Calculated properties

crystal, case, functional, remark, result
Si vacancy with added 4 H near the interface of nitrided SiO2 on 4H-SiC(11-20), Δz = 2.2 Å into 4H-SiC from interface 1, r²SCAN, one site in one model; one charge is only metastable; the same calculation in HSE06 missed its lab check, thermodynamic transition level ε(+2/+1) relative to the 4H-SiC valence band maximum -0.62 eV; thermodynamic transition level ε(+2/0) relative to the 4H-SiC valence band maximum -0.73 eV; thermodynamic transition level ε(+1/0) relative to the 4H-SiC valence band maximum -0.84 eV
O vacancy near the Al2O3/4H-SiC(0001) interface, "Al2O3/4H-SiC interface #2 (C-face, (000-1)), 5.3 Å on the amorphous Al2O3 side, bonded to 3 Al", HISS, one site in one model; not converged with the cell's size; a lower structure may be missing; the same calculation in HSE06 missed its lab check, thermodynamic transition level ε(+2/0) relative to the 4H-SiC valence band maximum 2.55 eV